Formula, Case, Method, Remark, Result
"polar o-phase HfO2 (Pca2_1) doped with Mg on 3.12% of cation sites, with 1.56% of the O sites vacant for charge compensation and a further 1.56% vacant uncompensated", "0 GPa, Hf31MgO62 quasirandom supercell, single configuration", HSE06 on r2SCAN+rVV10 geometries, not checked against measurements, computed band gap (counting any defect levels) 2.71 eV
rock salt AlN with Zn on 8.33% of the cation sites and Ge on 8.33% of the cation sites, "stress-free, one quasi-random Al40Zn4Ge4N48 cell", HSE06 on r2SCAN+rVV10 geometries, this method missed its lab check, computed band gap (counting any defect levels) 3.95 eV
"layered hexagonal ZnO, held flat, with Y substituted on 12.5% of cation sites and 6.25% of cation sites left vacant for charge compensation", "0 GPa, Zn39Y6O48 quasirandom supercell, single configuration", HSE06 on r2SCAN+rVV10 geometries, this method missed its lab check, computed band gap (counting any defect levels) 2.81 eV
"Mg/Ta co-substituted Pca2₁ ZrO2 (Mg on 6.25% of cation sites, Ta on 12.5% of cation sites)", "stress-free, one Zr26Ta4Mg2O64 SQS, homogeneous ferroelectric reversal, oxygen shifting across the cation planes via the Pbcm phase", HSE06 on r2SCAN+rVV10 geometries, -, computed band gap (at the transition state) 4.56 eV
"P42/nmc-phase Hf0.5Zr0.5O2 whose cation sites are 6.25% Ca and whose O sites are 3.12% vacant, the vacancies compensating the dopant", "εxx = εyy = 0% referred to the polar phase's (111) plane, this phase's own lowest-energy orientation, one SQS realization, Hf15Zr15Ca2O62", r2SCAN+rVV10, "not checked against measurements; the tetragonal cell is distorted, and is tetragonal only on average", computed band gap (counting any defect levels) 4.44 eV
"tin-doped tetragonal-phase ZrO2 (P42/nmc), doping level 6.25% of cation sites", "εxx = εyy = -2% referred to the polar phase's (111) plane, this phase's own lowest-energy orientation, one SQS realization, Zr30Sn2O64", HSE06 on r2SCAN+rVV10 geometries, not checked against measurements, computed band gap (counting any defect levels) 5.70 eV
polar orthorhombic (Pca21) Hf0.25Zr0.75O2 with Gd on 12.5% of the cation sites and compensating vacancies on 3.12% of the O sites, "stress-free, one quasi-random Zr21Hf7Gd4O62 cell", HSE06 on r2SCAN+rVV10 geometries, not checked against measurements; the polar phase is strongly distorted; a more distorted form of the stress-free polar phase is lower; 4f levels left out, computed band gap (counting any defect levels) 5.19 eV
"(Al,Mo)-codoped HfO2 in the non-polar Pbcn phase, with Al on 12.5% and Mo on 6.25% of cation sites", "0 GPa, Hf26Al4Mo2O64 quasirandom supercell, single configuration", DFT-r2SCAN, not checked against measurements, computed band gap (counting any defect levels) 2.22 eV
wurtzite GaN with Li on 4.17% of the cation sites and Ti on 8.33% of the cation sites, "stress-free, one quasi-random Ga42Ti4Li2N48 cell, uniform polarization reversal through the layered hexagonal structure", HSE06 on r2SCAN+rVV10 geometries, -, computed band gap (at the transition state) 2.74 eV
180° domain wall on the (010) plane of Pca2_1 ZrO2, "Pbca-like wall (tetragonal mode reversed, polar layers in register), εa = 0%, εb = -3%", HSE06 on r2SCAN+rVV10 geometries, not checked against measurements, "computed band gap (of a single domain, on the supercell's k-mesh) 5.45 eV; computed band gap (with the walls, on the supercell's k-mesh) 5.42 eV"
polar orthorhombic (Pca21) HfO2 with Si on 3.12% of the cation sites and Sn on 3.12% of the cation sites, "stress-free, one quasi-random Hf30SiSnO64 cell, lowest unconstrained path found for polarization reversal in 32 formula units", HSE06 on r2SCAN+rVV10 geometries, -, computed band gap (at the transition state) 5.66 eV
wurtzite AlN co-doped with Mg (16.7% of cation sites) and Zr (16.7% of cation sites), "(0001) epitaxial film, biaxial strain of 0%, alloy modelled by one Al32Mg8Zr8N48 SQS, spatially uniform P reversal passing through hexagonal BN-like layers", HSE06 on r2SCAN+rVV10 geometries, -, computed band gap (at the transition state) 1.66 eV
perovskite SrTiO3 with 4 Ba for Sr and 4 Hf for Ti in 8 formula units, "one quasi-random cell, stress-free, space group Cc", DD-PBE0 on r2SCAN+rVV10 geometries, not checked against measurements, computed band gap 4.46 eV
monoclinic P21/c HfO2 co-doped with Mg (3.12%) and Mo (3.12%) on the cation sublattice, "0 GPa, Hf30MgMoO64 quasirandom supercell, single configuration", HSE06 on r2SCAN+rVV10 geometries, not checked against measurements, computed band gap (counting any defect levels) 2.83 eV
polar Pca2₁ phase of ZrO2 with 6.25 cat.% In and compensating vacancies on 1.56% of O sites, "εxx = εyy = 0% referred to the polar phase's (001) plane, this phase's own lowest-energy orientation, one SQS realization, Zr30In2O63", HSE06 on r2SCAN+rVV10 geometries, not checked against measurements, computed band gap (counting any defect levels) 4.96 eV
monoclinic P21/c HfO2 co-doped with Sc (3.12%) and P (3.12%) on the cation sublattice, "0 GPa, Hf30ScPO64 quasirandom supercell, single configuration", HSE06 on r2SCAN+rVV10 geometries, not checked against measurements, computed band gap (counting any defect levels) 5.76 eV
bilayer of WSiGeN4 (N-Si-N-W-N-Ge-N from the bottom) on WSi2N4 in AbBcBbA CbBaBbC stacking, "atomic planes listed from the bottom, A/B/C for anions, layers strained to share one in-plane unit cell", rev-vdW-DF2 with spin-orbit coupling, not checked against measurements, computed band gap 1.81 eV
wurtzite GaN doped with 16.7% In on the cation sites, "(0001) epitaxial film, biaxial strain of -1%, alloy modelled by one Ga40In8N48 SQS, spatially uniform P reversal passing through hexagonal BN-like layers", HSE06 on r2SCAN+rVV10 geometries, -, computed band gap (at the transition state) 2.89 eV
PtSe2-supported ZrSSe layer (S-Zr-Se bottom to top) in AbC BcA registry, "atomic planes listed from the bottom, A/B/C for anions, layers strained to share one in-plane unit cell", rev-vdW-DF2 with spin-orbit coupling, not checked against measurements, computed band gap 0.40 eV
5-layer stack of InSe in AbbA CaaC AbbA BccB CaaC stacking, "bottom-up stacking notation, uppercase anions", HSE06 on r2SCAN+rVV10 geometries, not checked against measurements, computed band gap 1.43 eV
antipolar orthorhombic HfO2 (Pbca) with 12.5% of the cations replaced by Gd and 6.25% of the anions by F, "0 GPa, Hf28Gd4O60F4 quasirandom supercell, single configuration", DFT (LDA), not checked against measurements; 4f levels left out, computed band gap (counting any defect levels) 4.25 eV
Ge/Ce co-doped tetragonal Hf0.5Zr0.5O2 (P42/nmc) with 3.12% Ge and 3.12% Ce on the cation sites, "0 GPa, Hf15Zr15GeCeO64 quasirandom supercell, single configuration", DFT-HSE06, not checked against measurements, computed band gap (counting any defect levels) 4.30 eV
wurtzite GaN co-doped with Be (8.33% of cation sites) and Si (8.33% of cation sites), "zero stress, one Ga40Be4Si4N48 SQS supercell, best unconstrained minimum-energy path found for switching 48 f.u.", HSE06 on r2SCAN+rVV10 geometries, -, computed band gap (at the transition state) 3.33 eV
layered perovskite Sr5Ti4O13 (Ruddlesden-Popper) with 1 La in place of Sr and 1 Al in place of Ti for every 2 formula units, "stress-free C2 structure, lowest-energy arrangement identified", DD-PBE0 on r2SCAN+rVV10 geometries, not checked against measurements, computed band gap 3.28 eV